DFT results

| Formula | Space group | Method | Result |
|---|---|---|---|
| Cr(Se2O5)(HSeO3) | Pnma | r2SCAN+U | electron effective mass along a 2.6 m_0; m_e*[010] 2.8 m_0; electron effective mass along c 4.9 m_0 |
| Fe3Mn2NiO24P6 | P1 | r2SCAN+U | m_e* at 21° from [011] 1.9 m_0; m_e* at 6° from [01−1] 2.8 m_0; electron effective mass at 22° from the a axis 4.3 m_0 |
| B2CaS6Sn | R-3 | r2SCAN | electron effective mass in the ab plane 0.57 m_0; electron effective mass along c 1.9 m_0 |
| K2MoO3(C2O4)·H2O | P21/c | r2SCAN+U+rVV10 | electron effective mass along c 0.97 m_0; m_e*[010] 49 m_0 |
| AgCa2F8Ga | Cmmm | r2SCAN | electron effective mass along a 0.57 m_0; electron effective mass along c 0.63 m_0; m_e*[010] 0.68 m_0 |
| As4PaSr2Y | P2/m | r2SCAN+rVV10 | m_e* at 3° from [101] 0.31 m_0; m_e*[010] 0.35 m_0; m_e* at 5° from [10−1] 1.7 m_0 |
| Ag2CO3 | C2/c | r2SCAN+rVV10 | m_e* at 4° from [101] 0.43 m_0; m_e*[010] 0.58 m_0; m_e* at 20° from [10−1] 1.5 m_0 |
| Bi4Pt4Ti3 | I-42m | r2SCAN | electron effective mass in the ab plane 0.37 m_0; electron effective mass along c 1.1 m_0 |